First-principles data

At the HSE06 on r²SCAN geometries level, an O atom (bonded to 1 In, 1 Ga and 2 Zn at 1.96 to 2.12 Å) in amorphous mixed oxide of indium, gallium and zinc in the atomic proportions 2:3:1 (defect-free, melt-quenched sample 3) (remark: such values missed their lab check; a learned potential made the glass) shows a ¹⁷O quadrupole coupling C_Q (eQV_zz/h) of -1.09 MHz.

At the r²SCAN+rVV10 level, a C atom (bonded to 3 H and N; one of 8 alike) of intact adsorbed Hf(NMe2)4 on hydroxylated monoclinic ZrO2(-111), with 4.5 bridging OH per nm² (coverage 0.75 per nm²) (remark: a bond of the surface opens) shows a minimum C–H bond length of 1.09 angstrom, a longest C–H bond length of 1.10 angstrom, a C–N bond length of 1.46 angstrom and a height z (z = 0 at the top heavy atom of the adsorbate-free surface) of 1.6 angstrom.

According to RPBE at r²SCAN's lattice, a Si-on-In substitution in InP (charge +1, Td symmetry, local vibrational mode: the 2nd highest of 2 found about its light atoms, 3-fold degenerate, in a phonon gap) (remark: its lab check passed, but had no case like this; further local modes may be missing) has an ω_harm (64-site cell, 1 k-point) of 204 cm⁻¹.

According to ωB97M-V//ωB97X-D3(BJ), Co(acac)2 + O → Co(CH3C(O)CHC(CH2)O)(acac) + OH in the gas phase (acac: acetylacetonate) has a Eckart tunneling factor at the highest transition state (100 °C, sextet path) of 4.7, a Eckart tunneling factor at the highest transition state (200 °C, sextet path) of 2.6, a Eckart tunneling factor at the highest transition state (300 °C, sextet path) of 2 and a Eckart tunneling factor at the highest transition state (400 °C, sextet path) of 1.6.

At the PBEsol on r²SCAN geometries level, vacancy-mediated migration of Bi in RhAl (space group Pm-3m, No. 221) (substituting for Al, as a complex with a vacant Al site) (remark: not checked against measurements; an upper bound; activation energies built on it missed their lab check) shows a 3D migration barrier of 2.21 eV and an E_saddle,max (solute hops) − E_min (solute–vacancy pair) of 1.70 eV.

According to DFT-r2SCAN, an In atom (bonded to 5 O; 3.78 Å from the defect) at an O vacancy (charge +2; the missing O was bonded to 2 In and 2 Ga; nearest metals Ga at 2.0 Å, Ga at 2.1 Å, In at 2.4 Å, In at 2.5 Å and Ga at 3.2 Å) in amorphous oxide of In and Ga in the atomic ratio 1:1 (remark: not checked against measurements; a learned potential made the glass; without the cell's charged background, about 0.2 eV higher per unit of positive charge; with the core hole its sign may differ) has an In 1s binding energy shift without final-state effects, relative to the In average in the defect-free film of -0.07 eV and a change in the atom's initial-state In 1s binding energy on introducing the defect of 0.07 eV.

At the DFT-r2SCAN level, an O atom (bonded to 3 In and 1 Ga; 3.32 Å from the defect) at interstitial H (charge -1; as H on metal; nearest metals Ga at 1.7 Å, In at 2.0 Å, Ga at 2.6 Å, In at 3.6 Å and Ga at 3.7 Å) in amorphous In-Ga oxide (In:Ga = 3:1) (remark: not checked against measurements; a learned potential made the glass; usually not the lowest form at this charge; without the cell's charged background, about 0.2 eV higher per unit of positive charge; with the core hole its sign may differ) shows an O 1s binding energy shift without final-state effects, relative to the O average in the defect-free film of -0.01 eV and a change in the atom's initial-state O 1s binding energy on introducing the defect of -0.01 eV.

According to r²SCAN molecular dynamics, the recoil ejection of HF from the surface of reconstructed amorphous SiO2 with free OH after addition of HF at 5.5 per nm² (HF launched outward along the normal with 1.144 eV, all its atoms at one velocity, no covalent anchoring, F sitting 2.78 Å lower than the highest atom, cell area 1.45 nm², 0 K, one run) (remark: may be off, as the trajectory didn't conserve energy well; a learned potential made the glass) has an E_kin,⊥(HF) at t = 134.8 fs of 0.36 eV, an E_kin,⊥(HF) at t = 163.3 fs of 0.26 eV and an E_kin,⊥(HF) at t = 197.8 fs of 0.19 eV.

At the DFT-r2SCAN level, a Ru-on-Ti substitution in rutile (TiO2) (M_tot = 1 μ_B at q = -1, M_tot = 0 μ_B at q = -2) (remark: depends on the cell's size; such energies were too low in their lab check) shows a vertical defect-to-conduction-band transition energy, initial charge -2 of 0.76 eV.

At the r²SCAN + transition-state theory level, missing oxygen atom in amorphous In-Ti oxide with an In-to-Ti atomic ratio of 5:1 (site average) (remark: a learned potential made the glass; not checked against measurements; leaves out hops that are too fast for the theory, which lowers the mean) shows a log10 of the vacancy hop rate (s⁻¹), lowest-barrier hop, charge state +2, 400 °C of 8.6.

At the r²SCAN+rVV10 level, a 5-atom Ta cluster on Pt(111) (lowest flat-lying form) (remark: the program warned about an electronic state) shows a r_min(Ta-Ta) within the cluster of 2.68 angstrom, a nearest-neighbor distance to a surface Pt atom of 2.40 angstrom, a total Bader charge of the cluster of 4.26 e, a ms of the cluster (Hirshfeld, net) of 1.6 μ_B and an adhesion energy of the cluster to the support, without cluster relaxation energy (positive = attractive) of 23.33 eV.

According to r²SCAN+rVV10, the etch step ClF3(g) → ClF (near the surface, with no covalent bond to it) + F (held as an anion, near the surface but with no covalent bond to it) + F (on the site's own Si), with the surface's Si-Si parted (the first reaction of ClF3 near the Si-Si dimer bond of (*Si)2(*SiCl)SiCl) on dimerized Si(100)-(2×1) with one terminal Si-Cl bond per dimer atom (supercell cross-section 1.18 nm²) (remark: the path was followed in a higher electronic state) has a change in outward dipole moment per cell from the initial surface to the adsorbed products of -0.10 e Å.

According to harmonic transition-state theory on r²SCAN+rVV10//rev-vdW-DF2, the reaction SiH2Cl2* → SiHCl2* + H* on Si-terminated Mo3Si(110) precovered with 14.8 F per nm² (1.35 nm² cell) (remark: the same calculation in rev-vdW-DF2 missed its lab check on clean surfaces' barriers; the surface itself rearranges; the layer rearranges into a lower form than its reference; it may split as it lands; the layer has a lower arrangement that the search missed; counts from the reactant's rearranged layer; may include a further rebuilding of the surface) has a log10(kf/s⁻¹) at 200 °C of -2.3, a log10(kf/s⁻¹) at 300 °C of 0.1 and a log10(kf/s⁻¹) at 400 °C of 1.8.

According to DFT-r2SCAN, a substitutional Na dopant in Ti (space group P6_3/mmc, No. 194) has a μ(Na) of 0 μ_B, a relaxation volume ΔV_rel of 5.2 Å³ and a shortest Na-Ti interatomic distance of 2.94 angstrom.

At the optB88-vdW//rev-vdW-DF2 level, the CH3OH* → CH2OH* + H* step on the (0001) facet of Ru precovered with 1.3 DMBD per nm² (1.59 nm² cell, dmbd: 2,3-dimethylbutadiene) (remark: the same calculation in rev-vdW-DF2 missed its lab check on clean surfaces' barriers; any barrier to entering the layer is left out) shows an energy of the activated complex relative to the reactant in the gas phase of 0.12 eV.

According to DFT-r2SCAN, an O atom (bonded to 2 In and 1 Ga at 1.83 to 2.10 Å) in amorphous oxide of In and Ga in the atomic ratio 1:2 (defect-free, melt-quenched sample 8) (remark: such values missed their lab check; a learned potential made the glass) has a ¹⁷O quadrupole coupling C_Q (eQV_zz/h) of 5.90 MHz and an electric field gradient asymmetry parameter of 0.38.